Computed values

r²SCAN run on CoB (Pnma), -1.5% biaxial strain in the (010) plane finished: longest distance from B to its first shell of neighbours = 2.126 Å, strain normal to the (010) plane = 1.373 %
r²SCAN run on TiAgB (Cmcm), -1.2% biaxial strain in the (100) plane finished: longest distance from B to its first shell of neighbours = 1.742 Å, strain normal to the (100) plane = 1.143 %